- a 5-layer stack of BN in Ab Bc Ca Bc Cb stacking, sites lettered from the bottom, anions in capitals: r²SCAN+rVV10 (remark: not checked against measurements) mean electrostatic potential at the atomic positions in layer 2 referenced to that in layer 1 (bottom layer counted first) 143.2 mV, areal density of electrons transferred upward from layer 1 to layer 2 -3.27 ×10¹² cm⁻², mean electrostatic potential at the atomic positions in layer 3 referenced to that in layer 2 (bottom layer counted first) 121.8 mV, areal density of electrons transferred upward from layer 2 to layer 3 -3.24 ×10¹² cm⁻², mean electrostatic potential at the atomic positions in layer 4 referenced to that in layer 3 (bottom layer counted first) -118.9 mV, areal density of electrons transferred upward from layer 3 to layer 4 3.25 ×10¹² cm⁻²
- Si(100)-(2×1), with one Cl on each dimer atom, etch step (*Ge)2(*GeCl)SiCl + HCl(g) → (*Ge)(*GeCl)SiCl2 + *GeH (HCl breaking the Si-Ge back bond; Ge in place of three of the site's Si neighbours), 1.18 nm² cell: rev-vdW-DF2//r²SCAN+rVV10 (remark: not checked against measurements) energy of adsorption before reaction (negative = favourable) -0.17 eV, product energy relative to the separated reactants 0.22 eV
- atomic H adsorbed on α-quartz SiO2(0001) with 9.7 geminal silanols per nm², coverage 0.70 per nm²: ωB97M-V//r²SCAN+rVV10 (remark: the same calculation in r2SCAN+rVV10 missed its lab check) E_ad (negative values indicate attraction to the surface) 0.03 eV, adsorption energy E_ads, with ½ E(H2) as the adsorbate reference 2.39 eV
- interstitial O near the interface of amorphous SiO2 on amorphous InGaZnO4, 2.9 Å into the amorphous InGaZnO4 from interface 2, bonded to 2 O + 1 Zn at charge +2, bonded to 1 In + 1 Si + 2 Zn at charge -2: HSE06 (remark: one site in one model; its depth differs with its charge) total spin moment in charge state -2 0.00 μ_B, length of the shortest bond formed by the O atom, with Si, charge state -2 1.721 angstrom, IAO charge on the oxygen atom (q = -2) -1.08 e
- Te diffusion along the Σ5 (210)[001] symmetric tilt grain boundary in fcc Ag: PBEsol (remark: the same calculation in r2SCAN missed its lab check; may depend on the cell's width) migration energy of the substitutional tellurium–silver vacancy complex along [001] 0.57 eV
- reaction NiOBr(g) + e⁻ → NiBr(g) + O⁻(g): ωB97M-V//ωB97X-D3(BJ) (remark: not checked against measurements; unsure, as CCSD(T) disagrees) thermodynamic energy threshold E_thr at 0 K 1.66 eV
- one Co adatom on a bare (001)-oriented surface of the tetragonal W2N polymorph with the β-Mo2N crystal structure, including any reaction with the surface: PBEsol (remark: the same calculation in r2SCAN+rVV10 missed its lab check; it reacts with the surface, and a lower structure may well be missing; the surface is metastable, as it has a lower form) binding energy relative to the free atom (positive = bound) 5.99 eV
- initially bare Mo(110), after adsorbing 10.7 Br per nm², 0.84 nm² cell: r²SCAN+rVV10 q_Br from Bader charge analysis, averaged over added Br with 3 Mo in the first coordination shell -0.41 e, ⟨d(Br–Mo)⟩ for added Br bonded to 3 Mo 2.584 angstrom